First-principles data

We ran r²SCAN+rVV10 on ZrTi2C3 in P-3m1 and found that its G is 181 GPa and its Young's modulus is 438 GPa.
When Li$_3$RbCs$_3$Te$_3$ in P4/nmm, tetragonal is calculated with r²SCAN+rVV10, the G is 7 GPa and the Young's modulus is 16 GPa.